Calculated properties

ZrIn2Tl2Te4 (P-1) by HSE06 (remark: doubtful: it includes the strain energy of another functional's geometry) → enthalpy of mixing ΔH_mix from the C2/m end members Tl4ZrTe4 and In4ZrTe4 -6.711 meV/atom
Zr2In3Tl5Te8 (P1) by SOGGA11 (remark: doubtful: it includes the strain energy of another functional's geometry) → enthalpy of mixing ΔH_mix from the C2/m end members Tl4ZrTe4 and In4ZrTe4 8.150 meV/atom